Calculated properties

- hexagonal CrMo₃N₄ (space group P6̄m2), (0001) in-plane biaxial strain of -0.8%: PBE average DOS within approximately ±0.2 eV of the Fermi level 0.539 states/eV per atom, E_strained − E_unstrained 2.764 meV/atom, mean in-plane normal stress in the tension-positive convention -5.777 GPa
- CsCl-type RuTi: PBEsol computed band gap 0.0 eV [experimental value: band gap 0 eV (B2, a metal, no gap)]